## InGaZnO4 in the amorphous phase, O atom (bonded to 1 In, 2 Ga and 1 Zn; to 1 In and 2 Ga without the defect; 2.91 Å from the defect) at interstitial H (charge -1; as H on metal; nearest metals Zn at 1.7 Å, In at 1.9 Å, Zn at 2.7 Å, In at 2.9 Å and Ga at 3.3 Å)
DFT-r2SCAN results
remark: not checked against measurements; a learned potential made the glass; usually not the lowest form at this charge; includes a lasting rearrangement of the glass; without the cell's charged background, about 0.2 eV higher per unit of positive charge; with the core hole its sign may differ
initial-state ΔBE(O 1s) vs. the O mean in the defect-free film: 0.20 eV
O 1s BE shift (initial state only, same atom, defective minus pristine): 0.16 eV